Simulation summary

| Compound | Method | Remark | Transition-state Sc–C bond length for the bond being broken [Å] | Q_ads^TS (Bader, net) [e] | Zero-point energy correction to the forward activation energy [eV] |
|---|---|---|---|---|---|
| reaction Sc(C2H5)Cp2* → ScCp2* + C2H5* on Al/Sc-terminated Al3Sc(111) | rev-vdW-DF2 | the saddle has no imaginary mode on a rigid slab | 3.00 | -0.47 | -0.02 |